At the r2SCAN level, orthorhombic Cu2Ga3Mg (Immm, orthorhombic) shows a minimum Cu–Ga interatomic distance of 2.42 Å and a minimum Mg–Cu interatomic distance of 2.75 Å. According to r2SCAN, orthorhombic Ir3RuTi4 (Fmmm, orthorhombic) has a minimum Ti–Ir interatomic distance of 2.68 Å and a minimum Ti–Ru interatomic distance of 2.68 Å. At the r2SCAN+U level, monoclinic CrLiO6Y2 (P21/c, monoclinic) shows a minimum Cr–O interatomic distance of 1.83 Å, a minimum Li–O interatomic distance of 2.00 Å and a minimum Y–O interatomic distance of 2.23 Å. At the r2SCAN level, rhombohedral CaMgSe2 (R3m, rhombohedral) shows a minimum Mg–Se interatomic distance of 2.75 Å and a minimum Ca–Se interatomic distance of 2.95 Å.